{"compound": "Co1 Ga1 Ir1 Sc1 (110)", "space_group": "F-43m, #216", "system": "10.7 Å film", "method": "GGA-PBEsol", "average nearest-neighbor distance [angstrom]": 2.550, "film thickness measured between the outermost atomic centers [angstrom]": 8.912, "shortest nearest-neighbor distance [angstrom]": 2.425}
{"compound": "Ca1 Sn2 Te3 (10-10)", "space_group": "P-3m1, #164", "system": "7.7 Å film", "method": "r2SCAN+rVV10", "EA [eV]": 4.26}